Computed values

an O vacancy with added 2 H near the interface of amorphous Al2O3 on amorphous SiO2, 2.6 Å into the amorphous Al2O3 from interface 1 by HISS (remark: one site in one model; a metastable level in HSE06; the passivant doesn't stay bonded at the defect; includes a wider rearrangement of the stack; the same calculation in HSE06 missed its lab check) => +3/+2 trap level above the valence band edge of amorphous Al2O3 0.73 eV, +2/+1 trap level above the valence band edge of amorphous Al2O3 5.24 eV
In on the P site near the interface of Al2O3 on In-terminated InP(001), 4.7 Å into the InP from interface 2, the lower cation-terminated (001) face of InP against Al2O3, at a site bonded to 4 In by hybrid DFT (HSE06) (remark: one site in one model; a metastable level; this method missed its lab check) => +1/0 trap level above the valence band edge of amorphous Al2O3 1.78 eV, E_C − E_t (+1/0, a-Al2O3) 3.66 eV